First-principles data

AlIn5 in C2/m by DFT (PBEsol) (remark: without LO-TO splitting) → highest phonon wavenumber at q = 0 (without LO–TO splitting) 136 cm⁻¹
CuSn in R-3m by GAM (remark: doubtful: it relaxed to a cell whose proportions differ from the given one's by over 8%) → E_f 0.09 eV per atom
LaSb2O4I in P4/mmm by SCAN → effective mass of electrons 0.21 m_e
W2YLaN6 in Amm2 by r2SCAN meta-GGA (remark: doubtful) → hole eff. mass (directional harmonic avg.) 1.387 m_e